{"compound": "4H-carborundum", "system": "defect pair of a sulfur substitutional on carbon and nitrogen at an interstitial site (S_{C}–Nᵢ), lowest formation energy configuration for each q", "method": "hybrid DFT (HSE06)", "remark": "it may have changed its form; not checked against measurements", "defect level E(+1/-1) − Ev, (001) biaxial strain of -2% [eV]": 2.649}